DFT results

With r²SCAN+rVV10, we obtain for the tetragonal TaO₂(110)/hexagonal AlN(112̄0) interface (remark: this method failed a lab check: work of separation) a separation work of 1.48 J/m2.

With r²SCAN+rVV10, we obtain for Pnma Cr3C2(001) on Fm-3m K2Te(110) (remark: this method failed a lab check: work of separation) a separation work of 1.00 J/m2.

Calculations on Fm-3m NaCl(110) on Pm-3m Ca3BiN(110) with r²SCAN+rVV10 yield a separation work of 0.734 J/m2, a minimum atom–atom distance between film and substrate of 2.41 Å and an interface dipole of 1.31 eV.

Calculations on the hexagonal Mg(101̄1)/δ-Ni₂Si(001) interface with r²SCAN+rVV10 yield a separation work of 3.18 J/m2, a minimum atom–atom distance between film and substrate of 2.52 Å and a contact potential difference (CPD) of -0.822 eV.

Calculations on the fcc Ac(110)/rhombohedral B(112̄0) interface, lattice match 2 with r²SCAN+rVV10 (remark: this method failed a lab check: work of separation) yield a separation work of 3.24 J/m2.

Calculations on the MAX-phase Ti₂AlN(0001)/4H SiC(0001)B interface, lattice match 3 with r²SCAN+rVV10 (remark: this method failed a lab check: work of separation) yield a separation work of 6.33 J/m2.

With r²SCAN+rVV10, we obtain for the tetragonal TiAl(110)/TaN(101̄0) [P6̄m2] interface a separation work of 3.66 J/m2, a minimum atom–atom distance between film and substrate of 1.91 Å and a contact potential difference (CPD) of -1.36 eV.

Calculations on the trigonal ZrS₂(0001)/hexagonal ZnS(101̄0) interface with r²SCAN+rVV10 yield a separation work of 0.311 J/m2, a minimum atom–atom distance between film and substrate of 2.56 Å and an interface dipole of -0.519 eV.

With r²SCAN+rVV10, we obtain for Im-3m Na(100) on Pm-3m BaZrO3(100) (remark: this method failed a lab check: work of separation) a separation work of 0.835 J/m2.

Calculations on the hexagonal Mg(101̄0)/rutile IrO₂(110) interface with r²SCAN+rVV10 yield a separation work of 3.57 J/m2, a minimum atom–atom distance between film and substrate of 1.93 Å and a contact potential difference (CPD) of -2.39 eV.

With r²SCAN+rVV10, we obtain for the MAX-phase Ti₂AlN(101̄0)/tetragonal SnO₂(100) interface, lattice match 2 (remark: this method failed a lab check: work of separation) a separation work of 2.32 J/m2.

Calculations on the hexagonal MgB₂(101̄0)/tetragonal CuInSe₂(101) interface with r²SCAN+rVV10 (remark: this method failed a lab check: work of separation) yield a separation work of 1.41 J/m2.